DFT results

Within r2SCAN+rVV10, Pm-3m ZrIr3(110) on F-43m BP(110) is found to have a minimum distance across the interface d_min of 2.08 Å and a dipole-induced potential shift at the interface of -0.71 eV. trigonal CaZn2P2(0001)/cubic Si(111) was studied in r2SCAN+rVV10, where its minimum distance across the interface d_min equals 2.43 Å. Within r2SCAN+rVV10, tetragonal Pd4S(100)/tetragonal AlGaAs2(112) [zincblende (110)] is found to have a minimum distance across the interface d_min of 2.38 Å and a dipole-induced potential shift at the interface of 0.31 eV. Within r2SCAN+rVV10, body-centered cubic Ta(100)/monoclinic GeS2(001) is found to have a minimum distance across the interface d_min of 2.44 Å and a dipole-induced potential shift at the interface of -1.76 eV. Within r2SCAN+rVV10, rutile-type IrO2(110)/tetragonal InGaSb2(001) [zincblende (100)] is found to have a minimum distance across the interface d_min of 1.88 Å and a dipole-induced potential shift at the interface of 1.44 eV. orthorhombic Cr3C2(001)/monoclinic Ni3Sn4(100) was studied in r2SCAN+rVV10, where its minimum distance across the interface d_min equals 2.00 Å. Within r2SCAN+rVV10, Pm-3m HfRu(110) on Im-3 IrSb3(110) is found to have a minimum distance across the interface d_min of 2.55 Å. Within r2SCAN+rVV10, cubic TiN(100)/rhombohedral CaPdF6(01-12) is found to have a minimum distance across the interface d_min of 1.75 Å and a dipole-induced potential shift at the interface of -3.54 eV. tetragonal CuAl2(110)/rhombohedral BaGeF6(11-20) was studied in r2SCAN+rVV10, where its minimum distance across the interface d_min equals 1.99 Å and its dipole-induced potential shift at the interface equals 1.05 eV. hexagonal Ti(10-10)/orthorhombic RuGa2(010) was studied in r2SCAN+rVV10, where its minimum distance across the interface d_min equals 2.50 Å and its dipole-induced potential shift at the interface equals -0.89 eV. Within r2SCAN+rVV10, rock-salt NbN(100)/tetragonal CuAlSe2(110) is found to have a minimum distance across the interface d_min of 1.87 Å and a dipole-induced potential shift at the interface of -1.67 eV. cubic NiAl(110)/chalcopyrite MgGeP2(101) was studied in r2SCAN+rVV10, where its minimum distance across the interface d_min equals 2.17 Å and its dipole-induced potential shift at the interface equals 0.93 eV. hexagonal Pt2Si3(0001)/anti-K2NiF4-type Ca4Bi2O(001) was studied in r2SCAN+rVV10, where its minimum distance across the interface d_min equals 2.87 Å and its dipole-induced potential shift at the interface equals 0.97 eV. Within r2SCAN+rVV10, Fd-3m ZrW2(111) on C2/c Nb2O5(100) is found to have a minimum distance across the interface d_min of 2.07 Å and a dipole-induced potential shift at the interface of -1.52 eV. Fm-3m TaC(100) on P42/mnm MgF2(110) was studied in r2SCAN+rVV10, where its minimum distance across the interface d_min equals 2.25 Å and its dipole-induced potential shift at the interface equals 0.07 eV. orthorhombic Ni2Si(001)/SiO2(001) [P41212] was studied in r2SCAN+rVV10, where its minimum distance across the interface d_min equals 1.65 Å.